Compound; Functional; Nearest-neighbor Mo-Mo distance (shortest) [Å]
Σ29 (730)[001] symmetric tilt grain boundary in bcc Mo; r²SCAN; 2.52